Simulation summary

Crystal & Symmetry & System & Functional & Result \\
\hline
N$_2$SSe$_2$Y$_4$ & #12 & - & G0W0 from r²SCAN (with r²SCAN's spin-orbit coupling added) & theoretical spin-orbit-corrected G0W0 minimum direct gap 2.76 eV; theoretical difference between the direct and fundamental band gaps (G0W0+SOC) 0.05 eV \\
(110) Ga$_2$GeSe surface & #122 & - & HSE06, as a correction to r²SCAN+rVV10 & IP (HSE06) 5.24 eV; EA (HSE06, most stable surface) 3.97 eV \\
(10$\bar{1}$) AsBeZr$_2$ surface & #11 & slab: large & RPBE & ΔE_S (RPBE) -3.74 eV \\
(201) sigma-AlNb$_2$ surface & - & - & r2SCAN & E$_{surf}$ 2.49 J m-2 \\
sulvanite Cu3NbTe4 & P-43m & - & r²SCAN+rVV10 & modulus of rigidity 25 GPa; Young's modulus E 62 GPa \\
(121) antipolar orthorhombic hafnia surface & - & - & r2SCAN & E$_{surf}$ 1.37 J m-2 \\
(0001) Gd$_2$LaNi$_9$ surface & #166 & - & r2SCAN & work function 3.07 eV \\
Hf$_5$Si$_4$ & #92 & - & r2SCAN & volumetric mass density 10.50 g/cm^3; energy relative to competing phases 6 meV per atom; E$_{coh}$ per atom 6.45 eV/atom; total density of states (TDOS) at E$_F$ 0.51 per eV per atom \\
Co$_{13}$Fe$_4$Sm$_2$ & #160 & - & r2SCAN & volumetric mass density 8.63 g/cm^3; energy relative to competing phases 58 meV per atom; total density of states (TDOS) at E$_F$ 0.79 per eV per atom \\
Er2OsAl3 & P63/mmc & - & r2SCAN & K$_0$ 118 GPa \\
Al$_{24}$CoGa$_7$N$_{32}$ & #8 & - & r2SCAN & K$_0$ 207 GPa \\
Mg7Pd2Ga2 & C2/m & - & r2SCAN & modulus of rigidity 37 GPa; Young's modulus E 94 GPa \\